{"formula": "ZrRuGa₂", "sg": "P2₁/m", "xc": "DFT-r2SCAN", "magnitude of the Ru quadrupole coupling constant [MHz]": 56.4, "highest-frequency Ru NQR line [MHz]": 15.8, "Ga-site Vzz [×10²¹ V/m²]": 5.38, "η of the EFG at Ga": 0.85, "magnitude of the Ga quadrupole coupling constant [MHz]": 22.3, "highest-frequency Ga NQR line [MHz]": 12.4}